crystal & space group & system & theory & remark & result & expt. \\
\hline
(100)-oriented SrNiSi$_{3}$ surface & I4mm, No. 107 & 6.2 Å film & DFT-r2SCAN & - & work function 3.81 eV & - \\
(11$\bar{2}$0)-oriented UAuSn surface & P6$_{3}$/mmc, No. 194 & 10.0 Å film & DFT (LDA) & doubtful: it includes the strain energy of another functional's geometry & γ$_{surf}$ 1.18 J m-2 & - \\
(100)-oriented Cs$_{2}$MgBr$_{4}$ surface & I4/mmm, No. 139 & 13.4 Å film & DFT-r2SCAN & - & calculated minimum direct band gap 4.409 eV & - \\
delta-Al3Ni2 & P-3m1 & - & DFT-PBEsol & - & ΔH$_{f}$ -0.63 eV/atom & formation enthalpy -283 kJ/mol (δ, 298 K) \\
OsGe & P213 & - & DFT-PBEsol & - & optical absorption threshold at 10 per micron 0.818 eV; reflectance R at λ = 589 nm 50.75 %; real refractive index (589 nm) 4.671; 589 nm extinction coefficient 2.403; real refractive index (193 nm) 2.734; 193 nm extinction coefficient 3.028 & - \\
(100)-oriented LaCuO$_{3}$ surface & P2$_{1}$/c, No. 14 & 12.8 Å film & PBEsol+U+D3(BJ) & doubtful: it includes the strain energy of another functional's geometry & γ$_{surf}$ 1.03 J m-2 & - \\
ScZrIn & - & slab model of the (100) surface, about 8 Å thick & TASK & - & work function 2.44 eV & - \\
antifluorite Mg$_{2}$Ge & Fm$\bar{3}$m, No. 225 & arsenic on the magnesium site, 1 in 32 & DSH & - & maximum site-projected spin moment 0.054 μ_B & - \\